Computed values

HSE06 ΔSCF on r²SCAN+rVV10 geometries gives a surface Si atom (bonded to O and 2 Si, and to I of the adsorbate; 1.6 Å below the adsorbate-free surface's top heavy atom) beside reacted SiH2I2 (split into H2ISi (on Ge) and I (on Si)) on Si$_{0.5}$Ge$_{0.5}$(100) with Si–OH and Ge–H on every dimer, alternating sides along the dimer row (coverage 0.82 per nm²) (remark: its lab check passed, but had no case like this; one random arrangement of the alloy; other products may be lower) a core-level Si 2p3/2 binding energy (from the vacuum level of the adsorbate-free surface, calibrated to one measured line) of 105.26 eV and a core-level Si 2p3/2 binding-energy shift (relative to the substrate's own line) of 1.52 eV.

optB88-vdW on rev-vdW-DF2 geometries gives an ordered monolayer of the carboxylic acid C12H24O2 (R-COOH → RCOO* + ½ H2, R = undecyl) on clean aluminum (111) surface (3.63 molecules per nm², 1 per cell) (remark: not checked against measurements; a thicker slab binds a little more weakly) a reaction energy per molecule (from the uncoated surface and the gas, negative if favourable) of -3.09 eV.